* IKO [Cmcm]: HSE theoretical VBM–CBM gap 2.62 eV